Simulation summary

Pt₄AgCu₅, (101) thin film, ~8 Å slab cut parallel to {501} of the tetragonal parent structure, with Co occupying the outermost Cu sites
functional: DFT-r2SCAN
magnetic moment: 0.15 μB/atom